r²SCAN predicts that the (11-20) surface of SrMgPd2 [R-3m] (9.0 Å film) (remark: doubtful) has a mean density of states in a window of roughly ±0.2 eV centred on E_F of 0.366 states/eV per atom.

PBEsol gives a neutral H interstitial in Cd6SSe5 [Cmmm] (24-atom cell, from the pure elements) an E_f of 0.3 eV.

r²SCAN predicts that the monoclinic Cd2HgTe3 (010) surface [Cc, No. 9] (6.9 Å thick) has an EA of 3.8 eV.

LDA predicts that a silver dopant on an indium site (AgIn) in monoclinic CuIn2Bi2 [C2/c, No. 15] (on 1 of 12 sublattice sites) (remark: doubtful: it includes the strain energy of another functional's geometry) has a substitution energy of 0.4 eV.